DFT results

As4 Cd1 In2 Si1 in I-42m / r2SCAN / lowest optical phonon frequency at Γ (imaginary shown as negative): 51.80 1/cm / direction-averaged lattice contribution to the thermal conductivity at 300 K: 9.340 W m-1 K-1 / phonon thermal conductivity κ$_{ph}$ in the plane normal to c at 300 K: 9.570 W m-1 K-1 / lattice thermal conductivity in the c direction at 300 K: 8.881 W m-1 K-1 / Tr(κ$_L$)/3 at 300 K with zero isotopic mass variance: 9.445 W m-1 K-1
CuAu-ordered In$_{0.5}$Ga$_{0.5}$P, -0.5% uniaxial deformation along [001] / rVV10 / calculated band gap: 0.54 eV [measured: In0.5Ga0.5P (phase not stated): band gap 1.83 eV (p-type)]